Compound & Space group & System & observed & Theory & Result \\
\hline
MgSiO3 (magnesium metasilicate) & No. 12 & - & MgSiO3 (perovskite, Pnma): bulk modulus = 261 GPa (298 K, isothermal) & rigid-ion Morse (force field) & compression modulus 145 GPa \\
ordered In0.75Ga0.25Te & No. 6 & sheet, 3 layers thick & - & HSE06@PBE & calculated smallest valence-to-conduction band gap at the same k-point 1.205 eV \\